Calculations on Sr6FeTi3O14 (P4mm) with r2SCAN+U yield a magnetisation of 0.15 T and a spin polarisation at Fermi level of 100 %.
With DFT-r2SCAN, we obtain for AgAuBi (P4/nmm) a calculated band gap of 0.00 eV.
With DFT-r2SCAN, we obtain for Sr2Pd3AlSn4 (P-4m2) a quadrupole coupling size (Al) of 4.38 MHz and a highest NQR line (Al) of 1.31 MHz.
With DFT-r2SCAN, we obtain for Ba6RhSn2 (P2_1/c) an electrons outside the atoms per formula unit of 0.25.
Calculations on Ra2CePdO6 (Fm-3m) with DFT-r2SCAN yield an energy above hull of 0.0 meV/atom, a cohesive energy of 5.32 eV/atom, a density of 8.61 g/cm³ and a formation energy with spin-orbit coupling of -2.514 eV/atom.
Calculations on Sc8Ta (I4/mmm) with DFT-r2SCAN yield a resistivity times mean free path along worst axis of 39.2 ×10⁻¹⁶ Ω m².
With DFT-HSE06, we obtain for Cs2RhCl2F4 (I4/mmm) a calculated band gap of 2.02 eV.
Calculations on Zr2PtSi2 (Immm) with DFT-r2SCAN yield a volume of 16.9 Å³/atom.
With r2SCAN+rVV10, we obtain for BaTaSbS6 (P312) a quadrupole coupling size (Ta) of 375 MHz, a highest NQR line (Ta) of 80.4 MHz, a field gradient Vzz (Sb) of -1.60 ×10²¹ V/m², a field gradient's asymmetry (Sb) of 0.00, a quadrupole coupling size (Sb) of 21.0 MHz and a highest NQR line (Sb) of 6.29 MHz.
Calculations on Cu3Fe4(PO4)6 (P-1) with r2SCAN+U yield an elastic constant (C44) of 49.6 GPa, an elastic constant (C55) of 49.9 GPa, an elastic constant (C66) of 49.7 GPa, an elastic constant (C14) of -4.7 GPa, an elastic constant (C15) of -11.6 GPa and an elastic constant (C16) of 3.1 GPa.
With r2SCAN+rVV10, we obtain for SrMnGaP (P4/nmm) a shear modulus of 19.1 GPa, a Young's modulus of 50.9 GPa, a Poisson ratio of 0.33, a density of 4.58 g/cm³, a hydrostatic bulk modulus of 50.8 GPa and a universal anisotropy index of 2.3.
With DFT-r2SCAN, we obtain for NiIr3 (I4/mmm) a net moment of 0.46 μB/atom.